{"formula": "intermetallic Fe4PdNi7", "sg": "P-1, no. 2", "case": "neutral iron-site vacancy (next to 3 Fe and 9 Ni), 24-atom simulation cell, with respect to the elemental phases", "xc": "GGA-PBEsol", "formation energy E_f [eV]": 1.75}
{"formula": "intermetallic Ti6MoCo5 (010) surface", "sg": "Cmmm, no. 65", "case": "thickness t = 18.8 Å", "xc": "SG4", "remark": "doubtful: it includes the strain energy of another functional's geometry", "surface formation energy [J m⁻²]": 2.26}
{"formula": "UNI", "sg": "P4/nmm, no. 129", "case": "sheet, number of layers: 1", "xc": "PET-OMat-S (machine-learned potential)", "remark": "doubtful: it includes the strain energy of another functional's geometry", "heat of formation [eV per atom]": -1.43}
{"formula": "L12 PdCu3", "case": "gold replacing palladium, 1-in-8 replacement", "xc": "HSEsol", "average DOS within approximately ±0.4 eV of the Fermi level [states/eV per atom]": 0.212}
{"formula": "YInGaN3", "sg": "P21", "case": "(001) surface, 10.6 Å film", "xc": "HSE", "ionization potential (IP) [eV]": 4.17}
{"formula": "orthorhombic perovskite yttrium indate (001) surface", "case": "thickness t = 8.2 Å", "xc": "HISS", "calculated smallest valence-to-conduction band gap at the same k-point [eV]": 4.180}
{"formula": "scandium orthoarsenate (ScAsO4)", "sg": "Cmcm, no. 63", "xc": "GAM", "bulk modulus [GPa]": 79}
{"formula": "Y2GaSi2 (yttrium gallium silicide)", "sg": "Immm, no. 71", "case": "(100) surface, thickness t = 6.0 Å", "xc": "HSE", "calculated E_gap [eV]": 0.00}